r2SCAN-D4/SMD//B3LYP-D4 with no outer waters and a literature proton hydration energy gives the aqueous equilibrium [In(C3H4N2)(H2O)5]³⁺ ⇌ [In(C3H4N2)(OH)(H2O)4]²⁺ + H⁺ (ligand, in any protonation state: pyrazole) (remark: the same calculation in ωB97M-V/SMD missed its lab check; the method's mean absolute error on like measurements is 4.0 log units; a structure keeps a stray imaginary mode) a pK_a at 25 °C of -1.6.
DFT-r2SCAN predicts that a Zn atom (bonded to 5 O; to 4 O without the defect; 2.42 Å from the defect) at an O vacancy holding two H (charge 0; as two H on metals; the missing O was bonded to 2 Ga and 1 Zn; nearest metals Ga at 1.8 Å, Zn at 2.0 Å, Zn at 2.5 Å, Zn at 2.6 Å and Zn at 3.5 Å) in amorphous ternary oxide containing gallium and zinc in a mole ratio of 1 to 2 (remark: such values missed their lab check; a learned potential made the glass; includes a lasting rearrangement of the glass) has a ⁶⁷Zn NMR quadrupolar coupling parameter C_Q of -13.7 MHz and an asymmetry parameter η of the electric field gradient tensor of 0.66.